First-principles data

PBE+D2 run on LiVC₂O₆ (#155) finished: average DOS within approximately ±0.2 eV of the Fermi level = 0.473 states/eV per atom, degree of spin polarisation around E_F = 100 %, largest on-site spin moment = 1.565 μ_B
LDA run on Sb₂GaAs₃ (#156), cell parameters taken from In₂GaAs₃ finished: average DOS within approximately ±0.2 eV of the Fermi level = 0.396 states/eV per atom
PBEsol run on Sr₂HfRuO₆ (#87) finished: average DOS within approximately ±0.2 eV of the Fermi level = 0.268 states/eV per atom, degree of spin polarisation around E_F = -91.89 %, largest on-site spin moment = 1.381 μ_B
PBE run on Ba₂FeNbO₆ (#123) (remark: not the ground state) finished: average DOS within approximately ±0.2 eV of the Fermi level = 0.243 states/eV per atom, degree of spin polarisation around E_F = -42.46 %, largest on-site spin moment = 3.427 μ_B
r²SCAN run on NiPd2Zn (P4/mmm) finished: average DOS within approximately ±0.2 eV of the Fermi level = 0.623 states/eV per atom, Fermi velocity averaged over the Fermi surface = 3.165 10⁵ m/s, degree of spin polarisation around E_F = -65.16 %
rev-vdW-DF2 run on SnSi₇ (#156), (0001) plane strained biaxially by +1% finished: average DOS within approximately ±0.2 eV of the Fermi level = 0.076 states/eV per atom
revPBE run on W₄MoN₅ (#8), at 12 GPa finished: average DOS within approximately ±0.2 eV of the Fermi level = 0.523 states/eV per atom
PBEsol run on PtNiSi₄ (#166), at 2.5 GPa finished: average DOS within approximately ±0.2 eV of the Fermi level = 0.320 states/eV per atom
PBE run on PtNi2Cu4 (R3m), +2% uniaxial strain along [0001] finished: average DOS within approximately ±0.2 eV of the Fermi level = 0.666 states/eV per atom, E_strained − E_unstrained = 3.428 meV per atom, σ (uniaxial, tension positive) = 4.551 GPa
PBEsol run on LaAu₂ (#74) finished: average DOS within approximately ±0.2 eV of the Fermi level = 0.777 states/eV per atom
AM05 run on BiFeO₃ (#161), FM ordering finished: average DOS within approximately ±0.2 eV of the Fermi level = 0.608 states/eV per atom, degree of spin polarisation around E_F = -62.58 %, largest on-site spin moment = 2.836 μ_B [expt.: BiFeO3 (perovskite, R3c): ordered moment 3.7 μB (for Fe, neutron diffraction)]
PBEsol run on FeCoSi₄ (#166), at 5 GPa finished: average DOS within approximately ±0.2 eV of the Fermi level = 0.568 states/eV per atom
PBE run on Ti₂CTe₂ (#139) finished: average DOS within approximately ±0.2 eV of the Fermi level = 0.761 states/eV per atom
r²SCAN run on Sb (I41/amd) finished: average DOS within approximately ±0.2 eV of the Fermi level = 0.502 states/eV per atom, Fermi velocity averaged over the Fermi surface = 14.53 10⁵ m/s
PBE+D3(BJ) run on Hf₂S₂SeTe (#156) finished: average DOS within approximately ±0.2 eV of the Fermi level = 0.190 states/eV per atom
PBEsol run on IrCu (#187), under uniaxial strain of -0.75% in the [1-100] direction finished: average DOS within approximately ±0.2 eV of the Fermi level = 1.178 states/eV per atom, Fermi velocity averaged over the Fermi surface = 3.035 10⁵ m/s, E_strained − E_unstrained = 0.761 meV per atom, σ (uniaxial, tension positive) = -2.556 GPa